{"compound": "a-InGaZnO4 obtained at a quenching rate of 270 K ps⁻¹", "system": "In atom (bonded to 5 O and 1 H; to 6 O without the defect; 1.93 Å from the defect) at an O vacancy holding one H (charge -1; as H on metal; the missing O was bonded to 1 In, 1 Ga and 1 Zn; nearest metals Zn at 1.6 Å, In at 2.0 Å, Ga at 2.5 Å, Zn at 3.1 Å and Zn at 3.5 Å)", "method": "r2SCAN", "remark": "not checked against measurements; a learned potential made the glass; it may ionize in a larger cell; metals trap two of the electrons, and in HSE06 such forms are almost never as stable as charge +1; includes a lasting rearrangement of the glass; without the cell's charged background, about 0.2 eV higher per unit of positive charge; with the core hole its sign may differ", "In 1s XPS binding energy shift (initial-state approximation) referenced to the mean of all In sites in the defect-free film [eV]": 0.22, "initial-state ΔBE(In 1s) vs. the same atom without the defect [eV]": 0.58}